r2SCAN-D4//PBE0-D3(BJ) gives the gas-phase reaction V(NHMe)4 → V(NHMe)3 + NHMe (remark: not checked against measurements) a ΔH_diss(298 K) of the bond of 315.4 kJ/mol.
CCSD(T)//PBE0-D3(BJ) gives the gas-phase reaction HfCl(OH)3 → Hf(OH)3 + Cl (remark: not checked against measurements) a ΔH_diss(298 K) of the bond of 512.6 kJ/mol.
PBE0-D3(BJ) gives the gas-phase reaction SnHCl3 → SnCl3 + H a ΔH_diss(298 K) of the bond of 277.4 kJ/mol and a reaction entropy ΔSr (298 K, 1 bar) of 119 J/(mol K).
ωB97M-V//PBE0-D3(BJ) gives the gas-phase reaction PbI4 → PbI3 + I a ΔH_diss(298 K) of the bond of 140.7 kJ/mol, a Gibbs free energy of reaction at 298 K and 1 bar of 95 kJ/mol, a Gibbs free energy of reaction at 500 K and 1 bar of 62 kJ/mol and a Gibbs free energy of reaction at 700 K and 1 bar of 29 kJ/mol.
CCSD(T)//PBE0-D3(BJ) predicts that the gas-phase reaction SiH → Si + H has a ΔH_diss(298 K) of the bond of 297.3 kJ/mol.
ωB97M(2)//PBE0-D3(BJ) gives the gas-phase reaction Ta(NEt)Me3 → Ta(NEt)Me2 + Me a ΔH_diss(298 K) of the bond of 342.9 kJ/mol.
CCSD(T)//PBE0-D3(BJ) gives the gas-phase reaction ZrEt → Zr + Et (remark: not checked against measurements; a ground state's spin is unsure; spin-orbit coupling is treated only roughly) a ΔH_diss(298 K) of the bond of 227.0 kJ/mol.
ωB97M(2)//PBE0-D3(BJ) gives the gas-phase reaction CoCl2(CO) → CoCl2 + CO (remark: this method missed its lab check; a ground state's spin is unsure) a ΔH_diss(298 K) of the bond of 40.5 kJ/mol.
r2SCAN-D4//PBE0-D3(BJ) predicts that the gas-phase reaction Ru(PhEt)(dmbd) → Ru(dmbd) + PhEt (PhEt: ethylbenzene, dmbd: 2,3-dimethylbutadiene) (remark: not checked against measurements) has a ΔH_diss(298 K) of the bond of 310.1 kJ/mol.
ωB97M-V//PBE0-D3(BJ) gives the gas-phase reaction GaBr → Ga + Br (remark: not checked against measurements) a ΔH_diss(298 K) of the bond of 392.8 kJ/mol, a Gibbs free energy of reaction at 298 K and 1 bar of 365 kJ/mol, a Gibbs free energy of reaction at 500 K and 1 bar of 346 kJ/mol and a Gibbs free energy of reaction at 700 K and 1 bar of 326 kJ/mol.
PBE0-D3(BJ) gives the gas-phase reaction Pd(CO)2 → Pd(CO) + CO (remark: not checked against measurements) a ΔH_diss(298 K) of the bond of 145.9 kJ/mol and a reaction entropy ΔSr (298 K, 1 bar) of 132 J/(mol K).
ωB97M(2)//PBE0-D3(BJ) predicts that the gas-phase reaction BH3(py) → BH3 + pyridine (py: pyridine) (remark: this method missed its lab check) has a ΔH_diss(298 K) of the bond of 138.4 kJ/mol.
ωB97M(2)//PBE0-D3(BJ) predicts that the gas-phase reaction PH2(SH) → PH2 + SH (remark: not checked against measurements) has a ΔH_diss(298 K) of the bond of 279.8 kJ/mol.
PBE0-D3(BJ) predicts that the gas-phase reaction ReI(CO)5 → Re(CO)5 + I has a ΔH_diss(298 K) of the bond of 249.6 kJ/mol and a reaction entropy ΔSr (298 K, 1 bar) of 138 J/(mol K).
ωB97M-V//PBE0-D3(BJ) predicts that the gas-phase reaction Ti(NH2)2(NMe2)2 → Ti(NH2)2(NMe2) + NMe2 (remark: not checked against measurements; unsure, as CCSD(T) disagrees) has a ΔH_diss(298 K) of the bond of 302.5 kJ/mol, a Gibbs free energy of reaction at 298 K and 1 bar of 245 kJ/mol, a Gibbs free energy of reaction at 500 K and 1 bar of 206 kJ/mol and a Gibbs free energy of reaction at 700 K and 1 bar of 167 kJ/mol.
r2SCAN-D4//PBE0-D3(BJ) gives the gas-phase reaction Fe(CO)4(SMe2) → Fe(CO)4 + Me2S (remark: this method missed its lab check; a ground state's spin is unsure) a ΔH_diss(298 K) of the bond of 138.1 kJ/mol.
PBE0-D3(BJ) gives the gas-phase reaction SiCl4(PH3) → SiCl4 + PH3 (remark: not checked against measurements; a ligand is only loosely held) a ΔH_diss(298 K) of the bond of 4.0 kJ/mol and a reaction entropy ΔSr (298 K, 1 bar) of 81 J/(mol K).
ωB97M(2)//PBE0-D3(BJ) predicts that the gas-phase reaction Cu(dmae)2 → Cu(dmae) + dmae (dmae: 2-dimethylaminoethoxo) (remark: not checked against measurements) has a ΔH_diss(298 K) of the bond of 345.0 kJ/mol.
ωB97M-V//PBE0-D3(BJ) predicts that the gas-phase reaction CrBr2 → CrBr + Br has a ΔH_diss(298 K) of the bond of 296.3 kJ/mol, a Gibbs free energy of reaction at 298 K and 1 bar of 263 kJ/mol, a Gibbs free energy of reaction at 500 K and 1 bar of 240 kJ/mol and a Gibbs free energy of reaction at 700 K and 1 bar of 216 kJ/mol.
r2SCAN-D4//PBE0-D3(BJ) predicts that the gas-phase reaction SiH3(iPr-amd) → SiH3 + iPr-amd (iPr-amd: N,N'-diisopropylacetamidinato) (remark: not checked against measurements) has a ΔH_diss(298 K) of the bond of 346.5 kJ/mol.
PBE0-D3(BJ) predicts that the gas-phase reaction Ga(iBu)Cl2 → GaCl2 + iBu (remark: not checked against measurements) has a ΔH_diss(298 K) of the bond of 293.6 kJ/mol and a reaction entropy ΔSr (298 K, 1 bar) of 192 J/(mol K).
CCSD(T)//PBE0-D3(BJ) predicts that the gas-phase reaction Li(allyl) → Li + allyl (remark: not checked against measurements; the program warned about an electronic state) has a ΔH_diss(298 K) of the bond of 211.8 kJ/mol.
r2SCAN-D4//PBE0-D3(BJ) gives the gas-phase reaction TaHCl4 → TaCl4 + H (remark: not checked against measurements) a ΔH_diss(298 K) of the bond of 246.1 kJ/mol.
ωB97M-V//PBE0-D3(BJ) predicts that the gas-phase reaction ScCl2(NMe2) → ScCl2 + NMe2 (remark: not checked against measurements) has a ΔH_diss(298 K) of the bond of 365.7 kJ/mol, a Gibbs free energy of reaction at 298 K and 1 bar of 312 kJ/mol, a Gibbs free energy of reaction at 500 K and 1 bar of 274 kJ/mol and a Gibbs free energy of reaction at 700 K and 1 bar of 237 kJ/mol.
ωB97M(2)//PBE0-D3(BJ) gives the gas-phase reaction RhCp(C2Me2)(CO) → RhCp(C2Me2) + CO (C2Me2: 2-butyne) (remark: not checked against measurements) a ΔH_diss(298 K) of the bond of 122.3 kJ/mol.
PBE0-D3(BJ) predicts that the gas-phase reaction Sr(OMe)2 → Sr(OMe) + OMe (remark: not checked against measurements) has a ΔH_diss(298 K) of the bond of 353.5 kJ/mol and a reaction entropy ΔSr (298 K, 1 bar) of 124 J/(mol K).
PBE0-D3(BJ) predicts that the gas-phase reaction MoF5(OH) → MoF5 + OH (remark: not checked against measurements) has a ΔH_diss(298 K) of the bond of 270.1 kJ/mol and a reaction entropy ΔSr (298 K, 1 bar) of 163 J/(mol K).
CCSD(T)//PBE0-D3(BJ) gives the gas-phase reaction ReBr → Re + Br (remark: a ground state's spin is unsure) a ΔH_diss(298 K) of the bond of 229.6 kJ/mol.
PBE0-D3(BJ) gives the gas-phase reaction GeCl3(OH) → GeCl3 + OH (remark: not checked against measurements) a ΔH_diss(298 K) of the bond of 389.9 kJ/mol and a reaction entropy ΔSr (298 K, 1 bar) of 149 J/(mol K).
ωB97M(2)//PBE0-D3(BJ) gives the gas-phase reaction GeCl3(NH2) → GeCl2(NH2) + Cl a ΔH_diss(298 K) of the bond of 381.5 kJ/mol.
r2SCAN-D4//PBE0-D3(BJ) predicts that the gas-phase reaction TiCp2(NMe2)2 → TiCp2(NMe2) + NMe2 (remark: not checked against measurements) has a ΔH_diss(298 K) of the bond of 178.0 kJ/mol.
CCSD(T)//PBE0-D3(BJ) predicts that the gas-phase reaction CoCl2(C2H4) → CoCl2 + C2H4 (remark: a large T1 diagnostic) has a ΔH_diss(298 K) of the bond of 49.1 kJ/mol.